- tetragonal Al₅Zn₃Sr₂ (P-4m2), under biaxial strain of -3% in the (110) plane: r2SCAN theoretical band gap 0.00 eV
- orthorhombic Rb₄K₈SbAsBi₂ (Imm2): r2SCAN theoretical band gap 0.38 eV
- Ni3N (P6322), -2% uniaxial strain along [11-20]: PBEsol+DMFT theoretical band gap 0.00 eV
- KZnSbBr2Cl4 (C2): M05 theoretical band gap 4.97 eV
- orthorhombic ZnHgMgTe₃ (Imm2), +1.8% shear deformation between [010] and [001]: HSE06 theoretical band gap 1.48 eV
- monoclinic Mo₂WS₂Se₄ (Cm), under biaxial strain of -3.6% in the (001) plane: MS-B86bl theoretical band gap 1.05 eV
- rutile SnO₂ (P4₂/mnm), uniaxial strain ∥ [110]: +1.6%: r²SCAN+rVV10 theoretical band gap 1.72 eV; vs experiment: SnO2 (P42/mnm): band gap 3.5 eV (n-type electrode)
- triclinic C₂₂H₁₂N₂O₂S (P-1), at 0.5 GPa: r²SCAN+D3(BJ) (remark: doubtful: the cell isn't fully relaxed) theoretical band gap 1.02 eV
- tetragonal SrLi₂GeSe₄ (I-42m): GAM theoretical band gap 1.51 eV
- monoclinic Ta₂Mg₂O₇ (C2/m), uniaxially strained by -1.5% along [100], zero transverse strain: mBJ theoretical band gap 5.16 eV
- C3H5AuClN (P21/m), at 1 GPa: optB88-vdW theoretical band gap 3.22 eV
- SrVO3 (P21/m): HSE06 theoretical band gap 2.47 eV
- tetragonal PtPdCaGe₂ (I-4m2): HSE12 theoretical band gap 0.00 eV
- TaCo3Si5 (I-4m2): SCAN+rVV10 theoretical band gap 0.00 eV
- tetragonal Mn₄Ta₂GeSi (P4/mmm): BEEF-vdW theoretical band gap 0.00 eV
- trigonal Mg₇PbS₆Se₂ (P3m1): r²SCAN+rVV10 theoretical band gap 1.79 eV
- tetragonal Co₃CrV₄ (P4/mmm), under biaxial strain of +1% in the (001) plane: PBEsol theoretical band gap 0.00 eV
- tetragonal TeO₂H₂ (P4/mmm): PBEsol+D3(BJ) theoretical band gap 0.00 eV
- anti-K2NiF4-type Bi₂Ca₄O, uniaxial strain ∥ [100]: +1%: HSE12 theoretical band gap 1.69 eV
- Ru2CoPt4Al (P4/mmm): PBEsol+DMFT (remark: not the ground state) theoretical band gap 0.00 eV
- tetragonal WUN₄ (P4/mmm): LDA+SOC theoretical band gap 0.00 eV
- hexagonal GeC (P6₃/mmc): HSEsol theoretical band gap 1.00 eV
- rhombohedral In₄B₃P₃As₄ (R3m), at 4.5 GPa: r2SCAN theoretical band gap 0.00 eV
- CsLiZrF6 (P312), +3% biaxial strain in the (0001) plane: HSE06 theoretical band gap 9.11 eV